DFT (r2SCAN) run on Cr2S3 (P-31c), at 300 K finished: frequency below which heat is carried in 100 nm grains (50%) = 92 cm-1, frequency below which heat is carried in 100 nm grains (90%) = 175 cm-1
DFT (r2SCAN) run on Y(CN2)F (Cmcm), 600 K finished: frequency below which heat is carried in 100 nm grains (50%) = 106 cm-1, frequency below which heat is carried in 100 nm grains (90%) = 270 cm-1
DFT (r2SCAN) run on BaCaSn (P4/nmm), 600 K finished: frequency below which heat is carried in 100 nm grains (50%) = 56 cm-1, frequency below which heat is carried in 100 nm grains (90%) = 170 cm-1
DFT (r2SCAN) run on Ba3Zr2TiO9 (P-3m1), 600 K finished: frequency below which heat is carried in 100 nm grains (50%) = 144 cm-1, frequency below which heat is carried in 100 nm grains (90%) = 284 cm-1
r2SCAN+U run on Al2V2O7 (C2/c), 600 K finished: frequency below which heat is carried in 100 nm grains (50%) = 121 cm-1, frequency below which heat is carried in 100 nm grains (90%) = 493 cm-1
DFT (r2SCAN) run on Cu3V2O8 (P21/c), 600 K finished: frequency below which heat is carried in 100 nm grains (50%) = 66 cm-1, frequency below which heat is carried in 100 nm grains (90%) = 250 cm-1
DFT (r2SCAN) run on Mg2(BO3)F (Pnma), 600 K finished: frequency below which heat is carried in 100 nm grains (50%) = 137 cm-1, frequency below which heat is carried in 100 nm grains (90%) = 331 cm-1
DFT (r2SCAN) run on TlAs2O6 (P-31m), 600 K finished: frequency below which heat is carried in 100 nm grains (50%) = 148 cm-1, frequency below which heat is carried in 100 nm grains (90%) = 366 cm-1
DFT (r2SCAN) run on Li3TaO4 (P2/c), 300 K finished: frequency below which heat is carried in 100 nm grains (50%) = 68 cm-1, frequency below which heat is carried in 100 nm grains (90%) = 404 cm-1
DFT (r2SCAN) run on V4Co5As5 (I-4), 600 K finished: frequency below which heat is carried in 100 nm grains (50%) = 94 cm-1, frequency below which heat is carried in 100 nm grains (90%) = 203 cm-1
r2SCAN+U run on CuCr2O4 (I41/amd), at 600 K finished: frequency below which heat is carried in 100 nm grains (50%) = 130 cm-1, frequency below which heat is carried in 100 nm grains (90%) = 362 cm-1
r2SCAN+U run on O'3-NaNiO2, 300 K finished: frequency below which heat is carried in 100 nm grains (50%) = 171 cm-1, frequency below which heat is carried in 100 nm grains (90%) = 337 cm-1
r2SCAN+rVV10 run on KLaSiSe4 (P21), 600 K finished: frequency below which heat is carried in 100 nm grains (50%) = 28 cm-1, frequency below which heat is carried in 100 nm grains (90%) = 142 cm-1
DFT (r2SCAN) run on Y2ScAlO6 (P21/c), 600 K finished: frequency below which heat is carried in 100 nm grains (50%) = 88 cm-1, frequency below which heat is carried in 100 nm grains (90%) = 342 cm-1
r2SCAN+rVV10 run on KTbGeS4 (P21), at 600 K finished: frequency below which heat is carried in 100 nm grains (50%) = 35 cm-1, frequency below which heat is carried in 100 nm grains (90%) = 132 cm-1
DFT (r2SCAN) run on half-Heusler DyPdBi, 300 K finished: frequency below which heat is carried in 100 nm grains (50%) = 67 cm-1, frequency below which heat is carried in 100 nm grains (90%) = 114 cm-1
r2SCAN+U run on norrishite (KLiMn2Si4O12), 600 K finished: frequency below which heat is carried in 100 nm grains (50%) = 146 cm-1, frequency below which heat is carried in 100 nm grains (90%) = 473 cm-1
r2SCAN+rVV10 run on BaIn2Se4 (I422), 600 K finished: frequency below which heat is carried in 100 nm grains (50%) = 40 cm-1, frequency below which heat is carried in 100 nm grains (90%) = 90 cm-1
DFT (r2SCAN) run on Er3CrS6 (Pnnm), at 300 K finished: frequency below which heat is carried in 100 nm grains (50%) = 71 cm-1, frequency below which heat is carried in 100 nm grains (90%) = 163 cm-1
DFT (r2SCAN) run on BaCuCrSe3 (P21/m), 600 K finished: frequency below which heat is carried in 100 nm grains (50%) = 40 cm-1, frequency below which heat is carried in 100 nm grains (90%) = 116 cm-1
r2SCAN+rVV10 run on In7S10 (R32), at 300 K finished: frequency below which heat is carried in 100 nm grains (50%) = 25 cm-1, frequency below which heat is carried in 100 nm grains (90%) = 66 cm-1
r2SCAN+U run on SrFe2(SeO3)4 (P2/m), 300 K finished: frequency below which heat is carried in 100 nm grains (50%) = 59 cm-1, frequency below which heat is carried in 100 nm grains (90%) = 209 cm-1
r2SCAN+U run on SnVO4 (I41md), 300 K finished: frequency below which heat is carried in 100 nm grains (50%) = 124 cm-1, frequency below which heat is carried in 100 nm grains (90%) = 313 cm-1
DFT (r2SCAN) run on Ca3InN3 (Cmcm), 600 K finished: frequency below which heat is carried in 100 nm grains (50%) = 73 cm-1, frequency below which heat is carried in 100 nm grains (90%) = 291 cm-1
r2SCAN+rVV10 run on AgCd2GaSe2S2 (Cm), 300 K finished: frequency below which heat is carried in 100 nm grains (50%) = 36 cm-1, frequency below which heat is carried in 100 nm grains (90%) = 111 cm-1
DFT (r2SCAN) run on Ca2RuH6 (Fm-3m), 300 K finished: frequency below which heat is carried in 100 nm grains (50%) = 119 cm-1, frequency below which heat is carried in 100 nm grains (90%) = 191 cm-1
r2SCAN+rVV10 run on GaGeSb (P-3m1), 600 K finished: frequency below which heat is carried in 100 nm grains (50%) = 63 cm-1, frequency below which heat is carried in 100 nm grains (90%) = 120 cm-1
r2SCAN+U run on NiIn2SnO6 (R3), at 300 K finished: frequency below which heat is carried in 100 nm grains (50%) = 83 cm-1, frequency below which heat is carried in 100 nm grains (90%) = 204 cm-1
r2SCAN+U run on CoMnO3 (R-3), at 300 K finished: frequency below which heat is carried in 100 nm grains (50%) = 119 cm-1, frequency below which heat is carried in 100 nm grains (90%) = 260 cm-1
r2SCAN+rVV10 run on Sc2Te3 (Immm), at 600 K finished: frequency below which heat is carried in 100 nm grains (50%) = 63 cm-1, frequency below which heat is carried in 100 nm grains (90%) = 128 cm-1
DFT (r2SCAN) run on Ti2Pt2GaSb (I-42d), 600 K finished: frequency below which heat is carried in 100 nm grains (50%) = 65 cm-1, frequency below which heat is carried in 100 nm grains (90%) = 121 cm-1
DFT (r2SCAN) run on 6H-BaTcO3 (P63/mmc), 300 K finished: frequency below which heat is carried in 100 nm grains (50%) = 71 cm-1, frequency below which heat is carried in 100 nm grains (90%) = 225 cm-1